DFT (r2SCAN) run on calcium cobalt silicide CaCoSi3 (I4mm) finished: free-carrier plasma frequency = 3.99 eV, RMS Fermi velocity = 4.96 ×10⁵ m/s, figure of merit ρ0λ = 16.1 ×10⁻¹⁶ Ω m², minimum plasma frequency = 3.71 eV, max. plasma freq. = 4.50 eV, figure of merit ρλ along the optimal transport axis = 12.9 ×10⁻¹⁶ Ω m²
DFT (r2SCAN) run on scandium molybdenum boride ScMoB2 (Amm2) finished: free-carrier plasma frequency = 4.47 eV, RMS Fermi velocity = 4.97 ×10⁵ m/s, figure of merit ρ0λ = 12.8 ×10⁻¹⁶ Ω m², minimum plasma frequency = 2.55 eV, max. plasma freq. = 6.49 eV, figure of merit ρλ along the optimal transport axis = 6.09 ×10⁻¹⁶ Ω m²
DFT (r2SCAN) run on thulium manganese germanide TmMnGe (P-62m) finished: free-carrier plasma frequency = 1.49 eV, RMS Fermi velocity = 1.50 ×10⁵ m/s, figure of merit ρ0λ = 36.7 ×10⁻¹⁶ Ω m², minimum plasma frequency = 0.94 eV, max. plasma freq. = 2.21 eV, figure of merit ρλ along the optimal transport axis = 17.6 ×10⁻¹⁶ Ω m²
DFT (r2SCAN) run on Mg3Au4Al2 (C2/m) finished: free-carrier plasma frequency = 6.69 eV, RMS Fermi velocity = 10.7 ×10⁵ m/s, figure of merit ρ0λ = 12.2 ×10⁻¹⁶ Ω m², minimum plasma frequency = 6.15 eV, max. plasma freq. = 7.05 eV, figure of merit ρλ along the optimal transport axis = 10.8 ×10⁻¹⁶ Ω m²
DFT (r2SCAN) run on scandium copper silicide ScCu2Si3 (C2/m) finished: free-carrier plasma frequency = 3.66 eV, RMS Fermi velocity = 5.90 ×10⁵ m/s, figure of merit ρ0λ = 23.5 ×10⁻¹⁶ Ω m², minimum plasma frequency = 2.58 eV, max. plasma freq. = 4.27 eV, figure of merit ρλ along the optimal transport axis = 18.7 ×10⁻¹⁶ Ω m²
DFT (r2SCAN) run on FeNi3 (Imm2) finished: free-carrier plasma frequency = 6.49 eV, RMS Fermi velocity = 4.08 ×10⁵ m/s, figure of merit ρ0λ = 6.68 ×10⁻¹⁶ Ω m², minimum plasma frequency = 5.93 eV, max. plasma freq. = 7.34 eV, figure of merit ρλ along the optimal transport axis = 4.33 ×10⁻¹⁶ Ω m²
r²SCAN+rVV10 run on Y6InSi2Te3 (C2/m) finished: free-carrier plasma frequency = 2.00 eV, RMS Fermi velocity = 3.65 ×10⁵ m/s, figure of merit ρ0λ = 47.3 ×10⁻¹⁶ Ω m², minimum plasma frequency = 1.49 eV, max. plasma freq. = 2.39 eV, figure of merit ρλ along the optimal transport axis = 33.3 ×10⁻¹⁶ Ω m²
DFT (r2SCAN) run on Hf-Ga-Sn compound HfGaSn (Cmcm) finished: free-carrier plasma frequency = 4.93 eV, RMS Fermi velocity = 6.52 ×10⁵ m/s, figure of merit ρ0λ = 14.2 ×10⁻¹⁶ Ω m², minimum plasma frequency = 4.27 eV, max. plasma freq. = 5.73 eV, figure of merit ρλ along the optimal transport axis = 10.7 ×10⁻¹⁶ Ω m²
DFT (r2SCAN) run on CNS2Y4 (P-3m1) finished: free-carrier plasma frequency = 3.09 eV, RMS Fermi velocity = 5.16 ×10⁵ m/s, figure of merit ρ0λ = 27.6 ×10⁻¹⁶ Ω m², minimum plasma frequency = 1.08 eV, max. plasma freq. = 3.71 eV, figure of merit ρλ along the optimal transport axis = 19.7 ×10⁻¹⁶ Ω m²
r²SCAN+rVV10 run on AsBiLa4Sb2 (P2/m) finished: free-carrier plasma frequency = 0.82 eV, RMS Fermi velocity = 3.61 ×10⁵ m/s, figure of merit ρ0λ = 284 ×10⁻¹⁶ Ω m², minimum plasma frequency = 0.76 eV, max. plasma freq. = 0.91 eV, figure of merit ρλ along the optimal transport axis = 238 ×10⁻¹⁶ Ω m²
r²SCAN+rVV10 run on Br3La3Si (I4132) finished: free-carrier plasma frequency = 1.65 eV, RMS Fermi velocity = 2.94 ×10⁵ m/s, figure of merit ρ0λ = 57.0 ×10⁻¹⁶ Ω m²
DFT (r2SCAN) run on Nb5Si2P (I4/mcm) finished: free-carrier plasma frequency = 4.62 eV, RMS Fermi velocity = 5.07 ×10⁵ m/s, figure of merit ρ0λ = 12.1 ×10⁻¹⁶ Ω m², minimum plasma frequency = 4.48 eV, max. plasma freq. = 4.89 eV, figure of merit ρλ along the optimal transport axis = 11.5 ×10⁻¹⁶ Ω m²
DFT (r2SCAN) run on lanthanum nickel germanide La2Ni2Ge (C2/c) finished: free-carrier plasma frequency = 1.69 eV, RMS Fermi velocity = 2.43 ×10⁵ m/s, figure of merit ρ0λ = 45.7 ×10⁻¹⁶ Ω m², minimum plasma frequency = 1.33 eV, max. plasma freq. = 2.10 eV, figure of merit ρλ along the optimal transport axis = 30.9 ×10⁻¹⁶ Ω m²
DFT (r2SCAN) run on La2Pd4AuSn3 (P-4m2) finished: free-carrier plasma frequency = 4.12 eV, RMS Fermi velocity = 4.88 ×10⁵ m/s, figure of merit ρ0λ = 15.3 ×10⁻¹⁶ Ω m², minimum plasma frequency = 3.03 eV, max. plasma freq. = 4.56 eV, figure of merit ρλ along the optimal transport axis = 12.7 ×10⁻¹⁶ Ω m²
DFT (r2SCAN) run on antiperovskite CInY3 finished: free-carrier plasma frequency = 0.72 eV, RMS Fermi velocity = 2.73 ×10⁵ m/s, figure of merit ρ0λ = 272 ×10⁻¹⁶ Ω m²
DFT (r2SCAN) run on vanadium germanide VGe2 (P6222) finished: free-carrier plasma frequency = 2.77 eV, RMS Fermi velocity = 3.45 ×10⁵ m/s, figure of merit ρ0λ = 26.1 ×10⁻¹⁶ Ω m², minimum plasma frequency = 2.64 eV, max. plasma freq. = 3.03 eV, figure of merit ρλ along the optimal transport axis = 23.9 ×10⁻¹⁶ Ω m²
DFT (r2SCAN) run on N3O2Zr8 (C2/m) finished: free-carrier plasma frequency = 2.70 eV, RMS Fermi velocity = 2.96 ×10⁵ m/s, figure of merit ρ0λ = 21.0 ×10⁻¹⁶ Ω m², minimum plasma frequency = 2.28 eV, max. plasma freq. = 3.15 eV, figure of merit ρλ along the optimal transport axis = 15.9 ×10⁻¹⁶ Ω m²
DFT (r2SCAN) run on Sc3Rh2PdSn3 (P-62m) finished: free-carrier plasma frequency = 2.97 eV, RMS Fermi velocity = 4.85 ×10⁵ m/s, figure of merit ρ0λ = 29.4 ×10⁻¹⁶ Ω m², minimum plasma frequency = 1.80 eV, max. plasma freq. = 4.46 eV, figure of merit ρλ along the optimal transport axis = 15.2 ×10⁻¹⁶ Ω m²
DFT (r2SCAN) run on Y-Ni-Zn compound Y2Ni16Zn (R3m) finished: free-carrier plasma frequency = 2.93 eV, RMS Fermi velocity = 1.87 ×10⁵ m/s, figure of merit ρ0λ = 16.4 ×10⁻¹⁶ Ω m², minimum plasma frequency = 2.76 eV, max. plasma freq. = 3.01 eV, figure of merit ρλ along the optimal transport axis = 15.7 ×10⁻¹⁶ Ω m²
DFT (r2SCAN) run on V-Ru-Pt compound V4Ru4Pt5 (I4/m) finished: free-carrier plasma frequency = 3.30 eV, RMS Fermi velocity = 2.81 ×10⁵ m/s, figure of merit ρ0λ = 13.7 ×10⁻¹⁶ Ω m², minimum plasma frequency = 3.08 eV, max. plasma freq. = 3.69 eV, figure of merit ρλ along the optimal transport axis = 10.5 ×10⁻¹⁶ Ω m²
DFT (r2SCAN) run on lanthanum iridium gallium phosphide LaIr2GaP (P4/nmm) finished: free-carrier plasma frequency = 4.22 eV, RMS Fermi velocity = 4.65 ×10⁵ m/s, figure of merit ρ0λ = 13.4 ×10⁻¹⁶ Ω m², minimum plasma frequency = 3.60 eV, max. plasma freq. = 4.51 eV, figure of merit ρλ along the optimal transport axis = 11.6 ×10⁻¹⁶ Ω m²
DFT (r2SCAN) run on praseodymium cobalt phosphide PrCo2P2 (I4/mmm) finished: free-carrier plasma frequency = 4.42 eV, RMS Fermi velocity = 5.00 ×10⁵ m/s, figure of merit ρ0λ = 12.9 ×10⁻¹⁶ Ω m², minimum plasma frequency = 4.26 eV, max. plasma freq. = 4.73 eV, figure of merit ρλ along the optimal transport axis = 11.4 ×10⁻¹⁶ Ω m²
DFT (r2SCAN) run on calcium scandium selenide CaScSe2 (R-3m) finished: free-carrier plasma frequency = 3.94 eV, RMS Fermi velocity = 5.32 ×10⁵ m/s, figure of merit ρ0λ = 17.6 ×10⁻¹⁶ Ω m², minimum plasma frequency = 3.17 eV, max. plasma freq. = 4.27 eV, figure of merit ρλ along the optimal transport axis = 15.1 ×10⁻¹⁶ Ω m²
DFT (r2SCAN) run on calcium niobium iridium germanide Ca2NbIr4Ge3 (P-4m2) finished: free-carrier plasma frequency = 2.69 eV, RMS Fermi velocity = 2.64 ×10⁵ m/s, figure of merit ρ0λ = 21.8 ×10⁻¹⁶ Ω m², minimum plasma frequency = 1.40 eV, max. plasma freq. = 3.14 eV, figure of merit ρλ along the optimal transport axis = 16.0 ×10⁻¹⁶ Ω m²